Simulation summary

We ran r²SCAN on an O atom (bonded to 2 Ga and 2 Zn; 3.97 Å from the defect) at interstitial H (charge +1; as a hydroxyl; nearest metals Ga at 2.4 Å, In at 2.4 Å, Zn at 2.5 Å, Ga at 2.6 Å and Ga at 2.9 Å) in amorphous In-Ga-Zn oxide (In:Ga:Zn = 2:3:1) (remark: not checked against measurements; a learned potential made the glass; without the cell's charged background, about 0.2 eV higher per unit of positive charge; with the core hole its sign may differ) and found that its O 1s XPS binding energy shift (initial-state approximation) referenced to the mean of all O sites in the defect-free film is 0.75 eV and its initial-state contribution to the O 1s binding energy shift, referenced to the same atom with no defect present is 0.03 eV.

When an O atom (neighbours Zn at 1.93 Å (which has 2 O), Zn at 2.05 Å (4 O), In at 2.14 Å (5 O), In at 2.15 Å (5 O); 3.14 Å from the defect) at an O vacancy (charge 0; the missing O was bonded to 1 In and 3 Zn; nearest metals Zn at 1.5 Å, Zn at 1.7 Å, Zn at 1.8 Å, In at 2.3 Å and Zn at 3.3 Å) in In-Ga-Zn oxide (amorphous, 1:1:4 metal atomic ratio) is calculated with r²SCAN (remark: not checked against measurements; a learned potential made the glass; with the core hole its sign may differ), the O 1s XPS binding energy shift (initial-state approximation) referenced to the mean of all O sites in the defect-free film is 0.30 eV and the initial-state contribution to the O 1s binding energy shift, referenced to the same atom with no defect present is 0.52 eV.

When an O atom (neighbours Ga at 1.95 Å (which has 4 O), Zn at 2.11 Å (4 O), Zn at 2.17 Å (5 O), In at 2.20 Å (5 O); 2.24 Å from the defect) at an O vacancy (charge +2; the missing O was bonded to 1 In, 1 Ga and 2 Zn; nearest metals Zn at 1.9 Å, Ga at 2.4 Å, Zn at 2.5 Å, In at 2.6 Å and Ga at 3.4 Å) in glassy InGaZnO4 is calculated with r²SCAN (remark: not checked against measurements; a learned potential made the glass; includes a lasting rearrangement of the glass; without the cell's charged background, about 0.2 eV higher per unit of positive charge; with the core hole its sign may differ), the O 1s XPS binding energy shift (initial-state approximation) referenced to the mean of all O sites in the defect-free film is 0.87 eV and the initial-state contribution to the O 1s binding energy shift, referenced to the same atom with no defect present is 0.67 eV.

When an O atom (bonded to 1 In and 2 Ga; 2.67 Å from the defect) at an O vacancy (charge +2; the missing O was bonded to 2 In and 1 Ga; nearest metals In at 2.3 Å, In at 2.4 Å, Ga at 2.6 Å, Zn at 3.4 Å and Ga at 3.5 Å) in In-Ga-Zn oxide (amorphous, 3:1:2 metal atomic ratio) is calculated with r²SCAN (remark: not checked against measurements; a learned potential made the glass; without the cell's charged background, about 0.2 eV higher per unit of positive charge; with the core hole its sign may differ), the O 1s XPS binding energy shift (initial-state approximation) referenced to the mean of all O sites in the defect-free film is 0.50 eV and the initial-state contribution to the O 1s binding energy shift, referenced to the same atom with no defect present is 0.06 eV.